| Crystal | System | Theory | Remark | Result |
|---|---|---|---|---|
| amorphous InGaZnO4 | Ga atom (neighbours O at 1.82, 1.85, 1.86 and 1.92 Å; nearest metal Zn at 2.86 Å; 4.12 Å from the defect) at an O vacancy (charge +1; the missing O was bonded to 2 In and 1 Ga; nearest metals In at 1.7 Å, Ga at 1.9 Å, In at 2.3 Å, Ga at 3.7 Å and Ga at 3.7 Å) | HSE06 on r2SCAN geometries | a learned potential made the glass; this form is never the stable one in HSE06 | net s spin on the atom (in its PAW sphere) 0.003 electrons; net p spin on the atom (in its PAW sphere) 0.004 electrons; net d spin on the atom (in its PAW sphere) 0.001 electrons |
| a-In-Zn-O (cation ratio In:Zn = 5:1) | In atom (neighbours O at 2.05, 2.09, 2.11, 2.18 and 2.23 Å; nearest metal In at 3.26 Å; 2.74 Å from the defect) at an O vacancy (charge +1; the missing O was bonded to 3 In and 1 Zn; nearest metals In at 1.7 Å, Zn at 2.4 Å, In at 2.7 Å, In at 2.9 Å and In at 2.9 Å) | LAK on r2SCAN geometries | a learned potential made the glass; it may ionize in a larger cell; this form is never the stable one in HSE06 | net s spin on the atom (in its PAW sphere) 0.008 electrons; net p spin on the atom (in its PAW sphere) 0.004 electrons; net d spin on the atom (in its PAW sphere) 0.004 electrons |
| amorphous In-Ga-Zn oxide (In:Ga:Zn = 5:1:3) | O atom (neighbours Ga at 1.86 Å (which has 5 O), Zn at 2.01 Å (4 O), In at 2.19 Å (6 O), In at 2.52 Å (6 O); 2.33 Å from the defect) at interstitial H (charge 0; as H on metal; nearest metals Zn at 1.8 Å, In at 2.0 Å, In at 2.7 Å, Zn at 2.9 Å and Zn at 3.6 Å) | HSE06 on r2SCAN geometries | a learned potential made the glass; the structure isn't a minimum in HSE06; this form is never the stable one in HSE06 | net s spin on the atom (in its PAW sphere) 0.004 electrons; net p spin on the atom (in its PAW sphere) 0.085 electrons |
| amorphous In-Ga-Zn-O (In:Ga:Zn = 1:3:2) | Ga atom (neighbours O at 1.82, 1.82 and 1.86 Å; nearest metal Zn at 2.93 Å; 1.79 Å from the defect) at an O vacancy (charge +1; the missing O was bonded to 1 In and 2 Ga; nearest metals Ga at 1.8 Å, Ga at 1.9 Å, In at 2.7 Å, Zn at 3.4 Å and In at 3.5 Å) | r2SCAN | a learned potential made the glass; this form is never the stable one in HSE06 | net s spin on the atom (in its PAW sphere) 0.043 electrons; net p spin on the atom (in its PAW sphere) 0.069 electrons; net d spin on the atom (in its PAW sphere) 0.013 electrons |
| amorphous In-Ga-Zn-O (In:Ga:Zn = 1:1:2) | O atom (neighbours Ga at 1.83 Å (which has 3 O), Ga at 1.84 Å (4 O), Zn at 2.05 Å (4 O); 3.64 Å from the defect) at an O vacancy (charge +1; the missing O was bonded to 1 In, 1 Ga and 2 Zn; nearest metals Zn at 2.2 Å, Ga at 2.3 Å, In at 2.5 Å, Zn at 2.7 Å and Zn at 2.9 Å) | LAK on r2SCAN geometries | a learned potential made the glass; this form is never the stable one in HSE06 | net s spin on the atom (in its PAW sphere) 0.007 electrons; net p spin on the atom (in its PAW sphere) 0.083 electrons |
| amorphous In-Ga-Zn-O (In:Ga:Zn = 1:1:4) | Zn atom (neighbours O at 1.93, 1.93 and 2.04 Å; nearest metal Zn at 2.95 Å; 1.99 Å from the defect) at an O vacancy (charge +1; the missing O was bonded to 2 In and 2 Zn; nearest metals In at 1.7 Å, Zn at 2.0 Å, Zn at 2.3 Å, Ga at 3.0 Å and In at 3.1 Å) | HSE06 on r2SCAN geometries | a learned potential made the glass; this form is never the stable one in HSE06 | net s spin on the atom (in its PAW sphere) 0.017 electrons; net p spin on the atom (in its PAW sphere) 0.022 electrons; net d spin on the atom (in its PAW sphere) 0.013 electrons |
| a-Ga2O3 | Ga atom (neighbours O at 1.82, 1.83, 1.87 and 1.88 Å; nearest metal Ga at 2.99 Å; 4.13 Å from the defect) at an O vacancy holding one H (charge 0; as H on metal; the missing O was bonded to 3 Ga; nearest metals Ga at 1.2 Å, Ga at 1.8 Å, Ga at 2.5 Å, Ga at 3.1 Å and Ga at 3.2 Å) | HSE06 on r2SCAN geometries | a learned potential made the glass; this form is never the stable one in HSE06 | net s spin on the atom (in its PAW sphere) 0.002 electrons; net p spin on the atom (in its PAW sphere) 0.002 electrons; net d spin on the atom (in its PAW sphere) 0.001 electrons |
| a-Ga-Zn-O (cation ratio Ga:Zn = 2:1) | O atom (neighbours Ga at 1.85 Å (which has 5 O), Ga at 1.90 Å (4 O), Ga at 1.93 Å (3 O); 3.27 Å from the defect) at an O vacancy (charge +1; the missing O was bonded to 3 Ga; nearest metals Ga at 1.7 Å, Ga at 2.4 Å, Zn at 3.3 Å, Zn at 3.4 Å and Ga at 3.5 Å) | r2SCAN | a learned potential made the glass; this form is never the stable one in HSE06 | net s spin on the atom (in its PAW sphere) 0.007 electrons; net p spin on the atom (in its PAW sphere) 0.052 electrons |
| amorphous In-Ga-Zn oxide (In:Ga:Zn = 2:3:1) | Ga atom (neighbours O at 1.80, 1.86, 1.89, 1.90 and 2.17 Å; nearest metal Zn at 2.84 Å; 2.58 Å from the defect) at interstitial H (charge 0; as H on metal; nearest metals Zn at 1.8 Å, Ga at 2.6 Å, Ga at 2.7 Å, Ga at 2.9 Å and Zn at 3.1 Å) | r2SCAN | a learned potential made the glass; this form is never the stable one in HSE06 | net s spin on the atom (in its PAW sphere) -0.002 electrons; net p spin on the atom (in its PAW sphere) -0.003 electrons; net d spin on the atom (in its PAW sphere) -0.001 electrons |
| a-Ga-Zn-O (cation ratio Ga:Zn = 1:1) | O atom (neighbours Ga at 1.90 Å (which has 4 O), Ga at 1.91 Å (4 O), Ga at 1.94 Å (3 O); 5.8 Å from the defect) at an O vacancy holding one H (charge 0; as H on metal; the missing O was bonded to 1 Ga and 3 Zn; nearest metals Zn at 2.0 Å, Zn at 2.0 Å, Ga at 2.0 Å, Zn at 2.1 Å and Zn at 3.6 Å) | LAK on r2SCAN geometries | a learned potential made the glass; this form is never the stable one in HSE06 | net s spin on the atom (in its PAW sphere) 0.008 electrons; net p spin on the atom (in its PAW sphere) 0.041 electrons |
| a-In-Ga-O (cation ratio In:Ga = 1:1) | Ga atom (neighbours O at 1.79, 1.85 and 1.86 Å; nearest metal In at 2.93 Å; 1.66 Å from the defect) with the most spin in its sphere at an O vacancy (charge +1; the missing O was bonded to 2 In and 1 Ga; nearest metals Ga at 1.7 Å, In at 1.9 Å, In at 2.7 Å, Ga at 3.1 Å and Ga at 3.3 Å) | r2SCAN | a learned potential made the glass; this form is never the stable one in HSE06 | net s spin on the atom (in its PAW sphere) 0.062 electrons; net p spin on the atom (in its PAW sphere) 0.088 electrons; net d spin on the atom (in its PAW sphere) 0.012 electrons |
| a-Ga-Zn-O (cation ratio Ga:Zn = 5:1) | O atom (neighbours Ga at 1.87 Å (which has 3 O), Ga at 1.88 Å (5 O), Ga at 1.95 Å (5 O); 2.82 Å from the defect) at an O vacancy holding one H (charge 0; as H on metal; the missing O was bonded to 3 Ga; nearest metals Ga at 1.7 Å, Ga at 1.8 Å, Ga at 2.0 Å, Ga at 3.2 Å and Ga at 3.5 Å) | HSE06 on r2SCAN geometries | a learned potential made the glass; this form is never the stable one in HSE06 | net s spin on the atom (in its PAW sphere) 0.009 electrons; net p spin on the atom (in its PAW sphere) 0.036 electrons |
| amorphous In-Ga-Zn oxide (In:Ga:Zn = 2:1:3) | O atom (neighbours Ga at 1.78 Å (which has 3 O), Zn at 2.08 Å (4 O), In at 2.15 Å (5 O); 3.0 Å from the defect) at an O vacancy (charge +1; the missing O was bonded to 2 In, 1 Ga and 1 Zn; nearest metals In at 2.4 Å, In at 2.4 Å, Zn at 2.5 Å, Ga at 2.7 Å and Ga at 3.2 Å) | LAK on r2SCAN geometries | a learned potential made the glass; it may ionize in a larger cell; this form is never the stable one in HSE06 | net s spin on the atom (in its PAW sphere) 0.005 electrons; net p spin on the atom (in its PAW sphere) 0.069 electrons |
| amorphous In-Ga-Zn oxide (In:Ga:Zn = 1:2:1) | O atom (neighbours Ga at 1.83 Å (which has 4 O), Ga at 1.85 Å (3 O), Zn at 2.04 Å (4 O); 2.93 Å from the defect) at an O vacancy (charge +1; the missing O was bonded to 1 In and 2 Ga; nearest metals Ga at 1.8 Å, Ga at 2.3 Å, In at 3.3 Å, In at 3.3 Å and Ga at 3.5 Å) | r2SCAN | a learned potential made the glass; this form is never the stable one in HSE06 | net s spin on the atom (in its PAW sphere) 0.005 electrons; net p spin on the atom (in its PAW sphere) 0.048 electrons |
| a-In-Ga-O (cation ratio In:Ga = 1:5) | In atom (neighbours O at 2.00, 2.04, 2.23, 2.28, 2.45 and 2.47 Å; nearest metal Ga at 3.30 Å; 5.88 Å from the defect) at an O vacancy holding one H (charge 0; as H on metal; the missing O was bonded to 3 Ga; nearest metals Ga at 1.8 Å, Ga at 1.9 Å, Ga at 2.2 Å, Ga at 3.3 Å and In at 3.9 Å) | HSE06 on r2SCAN geometries | a learned potential made the glass; the structure isn't a minimum in HSE06; this form is never the stable one in HSE06 | net s spin on the atom (in its PAW sphere) 0.003 electrons; net p spin on the atom (in its PAW sphere) 0.001 electrons; net d spin on the atom (in its PAW sphere) 0.000 electrons |